gas-phase reaction SiH(OMe)3 → Si(OMe)3 + H
functional: PBE0-D3(BJ)
Si-H bond distance to the departing ligand in the reactant complex: 1.477 angstrom
sum of Wiberg-Mayer bond orders to the leaving ligand: 0.85
reciprocal of the compliance constant of the bond that breaks: 290 N/m
QTAIM charge of the leaving ligand in the reactant: -0.69 e
vertical electronic dissociation energy (unrelaxed fragments): 407 kJ/mol